DFT results

| formula | space group | system | method | Seebeck coefficient at 600 K and a carrier concentration of 1e+18 cm⁻³ [uV/K] | Seebeck coefficient at 600 K and a carrier concentration of 1e+19 cm⁻³ [uV/K] | Seebeck coefficient at 600 K and a carrier concentration of 1e+20 cm⁻³ [uV/K] | Seebeck coefficient at 600 K and a carrier concentration of 1e+21 cm⁻³ [uV/K] |
|---|---|---|---|---|---|---|---|
| MgZnTe2 | I-42d | holes | HSE06 with spin–orbit coupling | 591 | 394 | 206 | 72 |